We ran r2SCAN on a tungsten substitutional on niobium in niobium disilicide in P6222, No. 180 and found that its Bader charge on W is 0.20 e, its atomic magnetic moment of tungsten is 0 μB, its defect relaxation volume is -4.0 Å³, its shortest tungsten-silicon distance is 2.59 Å and its shortest tungsten-niobium distance is 3.25 Å.

When a surface W atom (bonded to O and 10 W, and to O of the adsorbate; 1.2 Å below the adsorbate-free surface's top heavy atom) beside the adsorbed product of the step H2O → OH* + H* (H2O dissociates at a bond to H) on W(110) slab with a p(2×1) array of O adatoms in threefold-coordinated hollows (½ monolayer) (at a coverage of 0.88/nm²) is calculated with r2SCAN on r2SCAN+rVV10 geometries (remark: the product may have lower forms), the W Bader charge (ground state) is 0.65 e and the atoms-in-molecules (AIM) charge on W with the core vacancy present and its charge counted is 0.10 e.

We ran r2SCAN on r2SCAN+rVV10 geometries on a W atom (in F5W; bonded to 5 F, and to 2 N of the surface) of reacted WF6 (split into F5H2NW (with NH2 from the slab, on N) and F (on Al)) on AlN(10-10) with one NH2 adsorbed at each top-layer Al site and one H at each top-layer N site (at a coverage of 1.08/nm²) (remark: other products may be lower; less sure, as electrons probably drifted into a level that the hole pulls down) and found that its atoms-in-molecules (AIM) charge on W with the core vacancy present and its charge counted is 2.96 e and its number of electrons gained by the adsorbate on core-hole formation from Bader analysis, which overestimates the charge transfer is 0.76.

When a W atom (in ClO2W; bonded to 2 O and Cl, and to Cu of the surface) of reacted WO2Cl2 (split into ClO2W (on Cu) and Cl (on Cu)) on clean Cu(111) surface (at a coverage of 1.14/nm²) is calculated with r2SCAN on r2SCAN+rVV10 geometries (remark: other products may be lower), the W Bader charge (ground state) is 2.05 e, the atoms-in-molecules (AIM) charge on W with the core vacancy present and its charge counted is 1.63 e and the number of electrons gained by the adsorbate on core-hole formation from Bader analysis, which overestimates the charge transfer is 1.15.

When vacancy-assisted tungsten migration in dinickel silicide in Pnma, No. 62 (Ni sublattice, paired with V_Ni, lattice parameters b < a < c) is calculated with r2SCAN, the Bader charge of W in the lowest-energy configuration is 0.51 e, the local magnetic moment on W in the most stable configuration is 0 μB, the relaxation volume in the lowest-energy state is 2.4 Å³, the nearest tungsten-silicon separation in the lowest-energy state is 2.46 Å and the nearest tungsten-nickel separation in the lowest-energy state is 2.62 Å.

We ran r2SCAN on an extra W atom in amorphous phosphosilicate with eight Si per P (charge state q = 0, arithmetic mean over cells) (remark: the glass is a bond-switching model) and found that its QTAIM charge of W at the start of migration is 2.44 e, its net spin moment at the initial site of the migration path is 0.0 μB, its first-neighbor distance of W at the starting point of the migration path is 1.70 Å and its strain energy of the amorphous host at the initial state of the hop is 15.20 eV.

We ran r2SCAN on r2SCAN+rVV10 geometries on a W atom (in C10H24N3O3W; bonded to 3 N, and to O of the surface) of the adsorbed product of the step O-W(NtBu)2(NMe2)* + O3 → O-W(NtBu)2(NMeCH2-OOOH)* (earlier: W(NtBu)2(NMe2)2 binds at O-H and loses NMe2 as HNMe2) on silanol-terminated SiO2 (α-cristobalite, (101) face) with 4.9 single ≡Si–OH sites per nm² (at a coverage of 0.61/nm²) (remark: the product may have lower forms) and found that its W Bader charge (ground state) is 2.50 e, its atoms-in-molecules (AIM) charge on W with the core vacancy present and its charge counted is 2.26 e and its number of electrons gained by the adsorbate on core-hole formation from Bader analysis, which overestimates the charge transfer is 0.22.

We ran r2SCAN on r2SCAN+rVV10 geometries on a W atom (in Cl3W; bonded to 3 Cl, and to 3 O of the surface) of the adsorbed product of the step O-H* + O-WCl4* → (O)2WCl3* + HCl (earlier: WCl5 binds at O-H and loses Cl as HCl) on (0001)-oriented α-Al2O3 with its surface hydroxylated to 15.3 bridging OH per nm² (at a coverage of 0.73/nm²) (remark: the product may have lower forms) and found that its W Bader charge (ground state) is 2.54 e and its ground-state spin moment on the tungsten atom is 0.82 μB.